Compound & Symmetry & Theory & Result & lab value \\
\hline
orthorhombic Al$_5$GaSb$_6$ & Pmm2 & r²SCAN & density ρ 4.395 g cm⁻³; average nearest-neighbor distance ⟨d$_{NN}$⟩ 2.671 Å; unit-cell parameter a 4.368 Å; b 13.11 Å; lattice parameter c 6.170 Å; average distance from Sb to its 4 nearest neighbors 2.674 Å & - \\
tetragonal AgIn$_2$Li & P4/mmm & r²SCAN & density ρ 7.164 g cm⁻³; average nearest-neighbor distance ⟨d$_{NN}$⟩ 3.033 Å; average distance from Ag to its 12 nearest neighbors 3.045 Å; average distance from In to its 12 nearest neighbors 3.045 Å & - \\
orthorhombic Sn$_2$SiGeO$_8$ & Immm & PBE & density ρ 6.040 g cm⁻³; average nearest-neighbor distance ⟨d$_{NN}$⟩ 1.881 Å; unit-cell parameter a 6.068 Å; b 6.433 Å; lattice parameter c 6.566 Å; average distance from Si to its 6 nearest neighbors 1.847 Å & - \\
GaB3Sb2P2 & Cmm2 & PBEsol & density ρ 5.093 g cm⁻³; average nearest-neighbor distance ⟨d$_{NN}$⟩ 2.132 Å; unit-cell parameter a 7.107 Å; b 7.254 Å; lattice parameter c 5.155 Å; average distance from P to its 4 nearest neighbors 2.114 Å & - \\
Al3AsP2 & Cmc21 & PBE & density ρ 2.770 g cm⁻³; average nearest-neighbor distance ⟨d$_{NN}$⟩ 2.402 Å; unit-cell parameter a 11.82 Å; b 6.826 Å; lattice parameter c 6.471 Å; average distance from P to its 4 nearest neighbors 2.390 Å & - \\
Sr2ZrSnO6 & I4/m & PBE & density ρ 5.734 g cm⁻³; average nearest-neighbor distance ⟨d$_{NN}$⟩ 2.192 Å; average distance from Sn to its 6 nearest neighbors 2.082 Å; average distance from Zr to its 6 nearest neighbors 2.095 Å & - \\
trigonal ZnBe$_5$Hg$_3$Cd$_3$S$_{12}$ & P31m & r²SCAN & density ρ 4.931 g cm⁻³; average nearest-neighbor distance ⟨d$_{NN}$⟩ 2.270 Å; unit-cell parameter a 6.557 Å; lattice parameter c 12.97 Å; average distance from Zn to its 4 nearest neighbors 2.388 Å; average distance from Be to its 4 nearest neighbors 2.212 Å & - \\
monoclinic lithium tantalate & C2/m & PBE & density ρ 6.282 g cm⁻³; average nearest-neighbor distance ⟨d$_{NN}$⟩ 1.994 Å; unit-cell parameter a 5.110 Å; b 9.684 Å; lattice parameter c 5.142 Å; ∠(a, c) of the conventional cell 101.4 ° & LiTaO3 (trigonal, R3c): density 7.45 g/cm³ (single crystal, 298 K) \\
L10 CuNi & P4/mmm & PBEsol & density ρ 9.424 g cm⁻³; average nearest-neighbor distance ⟨d$_{NN}$⟩ 2.468 Å; average distance from Cu to its 12 nearest neighbors 2.479 Å; average distance from Ni to its 12 nearest neighbors 2.479 Å & - \\
Li2ICl & P4/mmm & PBE & density ρ 3.225 g cm⁻³; average nearest-neighbor distance ⟨d$_{NN}$⟩ 2.795 Å; average distance from Cl to its 6 nearest neighbors 2.831 Å; average distance from I to its 6 nearest neighbors 2.831 Å & - \\
orthorhombic SnSi & Imm2 & r²SCAN & density ρ 4.256 g cm⁻³; average nearest-neighbor distance ⟨d$_{NN}$⟩ 2.484 Å; unit-cell parameter a 4.251 Å; b 7.358 Å; lattice parameter c 7.325 Å; average distance from Si to its 4 nearest neighbors 2.549 Å & - \\
YScNb2O8 & P2 & PBEsol & density ρ 5.361 g cm⁻³; average nearest-neighbor distance ⟨d$_{NN}$⟩ 1.950 Å; unit-cell parameter a 5.004 Å; b 5.402 Å; lattice parameter c 5.150 Å; ∠(a, c) of the conventional cell 95.17 ° & - \\
tetragonal ZrAs$_2$S$_6$ & P4$_2$/m & PBE & density ρ 2.741 g cm⁻³; average nearest-neighbor distance ⟨d$_{NN}$⟩ 2.220 Å; unit-cell parameter a 7.373 Å; lattice parameter c 9.660 Å; average distance from As to its 4 nearest neighbors 2.281 Å & - \\
ZrHf2TiO8 & Pm & LDA & density ρ 4.494 g cm⁻³; average nearest-neighbor distance ⟨d$_{NN}$⟩ 1.918 Å; unit-cell parameter a 6.297 Å; b 3.905 Å; lattice parameter c 9.378 Å; ∠(a, c) of the conventional cell 90.01 ° & - \\
cubic Cr$_4$CuMgSe$_8$ & F$\bar{4}$3m & PBE & density ρ 5.189 g cm⁻³; average nearest-neighbor distance ⟨d$_{NN}$⟩ 2.502 Å; unit-cell parameter a 10.59 Å; average distance from Cu to its 4 nearest neighbors 2.446 Å; average distance from Mg to its 4 nearest neighbors 2.530 Å & - \\
Cu3Ir & Pm-3m & PBEsol & density ρ 13.11 g cm⁻³; average nearest-neighbor distance ⟨d$_{NN}$⟩ 2.578 Å; unit-cell parameter a 3.646 Å; average distance from Ir to its 12 nearest neighbors 2.578 Å; average distance from Cu to its 12 nearest neighbors 2.578 Å & - \\
monoclinic Be$_3$Te$_2$S & Cc & PBEsol & density ρ 4.539 g cm⁻³; average nearest-neighbor distance ⟨d$_{NN}$⟩ 2.212 Å; unit-cell parameter a 6.556 Å; b 11.36 Å; lattice parameter c 6.542 Å; ∠(a, c) of the conventional cell 109.3 ° & - \\
tetragonal AlKTe$_2$ & I4/mcm & PBEsol & density ρ 4.294 g cm⁻³; average nearest-neighbor distance ⟨d$_{NN}$⟩ 2.850 Å; unit-cell parameter a 8.490 Å; lattice parameter c 6.894 Å; average distance from Al to its 4 nearest neighbors 2.651 Å & - \\
rhombohedral InAl$_2$GaO$_6$ & R3 & PBEsol & density ρ 5.654 g cm⁻³; average nearest-neighbor distance ⟨d$_{NN}$⟩ 1.922 Å; unit-cell parameter a 5.035 Å; lattice parameter c 13.43 Å; average distance from Al to its 6 nearest neighbors 1.942 Å; average distance from In to its 6 nearest neighbors 2.172 Å & - \\
cubic OsCa$_2$H$_6$ & Fm$\bar{3}$m & PBEsol & density ρ 5.023 g cm⁻³; average nearest-neighbor distance ⟨d$_{NN}$⟩ 1.898 Å; unit-cell parameter a 7.150 Å; average distance from Ca to its 12 nearest neighbors 2.529 Å & - \\
TaNbO5 & Pmn21 & PBEsol & density ρ 6.066 g cm⁻³; average nearest-neighbor distance ⟨d$_{NN}$⟩ 1.885 Å; unit-cell parameter a 3.834 Å; b 3.901 Å; lattice parameter c 12.96 Å; average distance from Nb to its 2 nearest neighbors 1.842 Å & - \\
monoclinic Bi$_2$Sb$_2$Se$_3$TeS$_2$ & Pm & PBE+D3(BJ) & density ρ 6.641 g cm⁻³; average nearest-neighbor distance ⟨d$_{NN}$⟩ 2.803 Å; unit-cell parameter a 7.033 Å; b 4.076 Å; lattice parameter c 19.21 Å; ∠(a, c) of the conventional cell 98.26 ° & - \\
orthorhombic Nb$_6$Si$_2$CN$_3$ & Amm2 & r²SCAN & density ρ 7.061 g cm⁻³; average nearest-neighbor distance ⟨d$_{NN}$⟩ 2.273 Å; unit-cell parameter a 6.380 Å; b 2.960 Å; lattice parameter c 16.63 Å; average distance from C to its 6 nearest neighbors 2.334 Å & - \\
rhombohedral Ga$_3$AlZnCdO$_8$ & R3m & PBEsol & density ρ 6.002 g cm⁻³; average nearest-neighbor distance ⟨d$_{NN}$⟩ 1.966 Å; unit-cell parameter a 5.989 Å; lattice parameter c 14.48 Å; average distance from Ga to its 6 nearest neighbors 2.004 Å; average distance from Al to its 6 nearest neighbors 1.940 Å & - \\
Ba4ZrSnTi2O12 & Pmm2 & PBEsol & density ρ 6.381 g cm⁻³; average nearest-neighbor distance ⟨d$_{NN}$⟩ 2.125 Å; unit-cell parameter a 5.789 Å; b 8.096 Å; lattice parameter c 5.813 Å; average distance from Sn to its 6 nearest neighbors 2.064 Å & - \\
cubic Ag$_4$LaLi$_3$ & Im$\bar{3}$m & PBEsol & density ρ 6.239 g cm⁻³; average nearest-neighbor distance ⟨d$_{NN}$⟩ 2.945 Å; unit-cell parameter a 6.802 Å; average distance from Li to its 8 nearest neighbors 2.945 Å; average distance from La to its 8 nearest neighbors 2.945 Å & - \\
rhombohedral potassium niobate & R$\bar{3}$ & PBE & density ρ 3.812 g cm⁻³; average nearest-neighbor distance ⟨d$_{NN}$⟩ 2.066 Å; unit-cell parameter a 5.499 Å; lattice parameter c 17.97 Å; average distance from K to its 6 nearest neighbors 2.761 Å & KNbO3 (orthorhombic, Amm2): density 4.617 g/cm³ \\
monoclinic NbTaSc$_2$O$_8$ & C2 & PBE & density ρ 6.019 g cm⁻³; average nearest-neighbor distance ⟨d$_{NN}$⟩ 1.946 Å; unit-cell parameter a 6.827 Å; b 10.73 Å; lattice parameter c 4.972 Å; ∠(a, c) of the conventional cell 131.9 ° & - \\
orthorhombic TaZr$_2$C$_3$ & Immm & PBEsol & density ρ 9.164 g cm⁻³; average nearest-neighbor distance ⟨d$_{NN}$⟩ 2.270 Å; unit-cell parameter a 3.241 Å; b 4.585 Å; lattice parameter c 9.742 Å; average distance from Ta to its 6 nearest neighbors 2.262 Å & - \\
Ge3SnSi2N8 & R-3m & PBE & density ρ 5.887 g cm⁻³; average nearest-neighbor distance ⟨d$_{NN}$⟩ 1.885 Å; unit-cell parameter a 5.847 Å; lattice parameter c 14.43 Å; average distance from Si to its 4 nearest neighbors 1.823 Å; average distance from Sn to its 4 nearest neighbors 2.118 Å & - \\
monoclinic TaAsP & Cm & PBEsol & density ρ 9.533 g cm⁻³; average nearest-neighbor distance ⟨d$_{NN}$⟩ 2.513 Å; unit-cell parameter a 9.106 Å; b 3.316 Å; lattice parameter c 13.34 Å; ∠(a, c) of the conventional cell 96.88 ° & - \\
orthorhombic Co$_2$WZr$_3$Si$_3$ & Amm2 & PBE & density ρ 7.827 g cm⁻³; average nearest-neighbor distance ⟨d$_{NN}$⟩ 2.524 Å; unit-cell parameter a 3.659 Å; b 11.26 Å; lattice parameter c 6.795 Å; average distance from Co to its 12 nearest neighbors 2.779 Å & - \\